Computed values

r2SCAN-L run on Au3Ni4 [I4/mmm], no spin (remark: doubtful: it includes the strain energy of another functional's geometry) finished: relative energy E_rel (FM-initialized state taken as zero) = 42.73 meV per Ni atom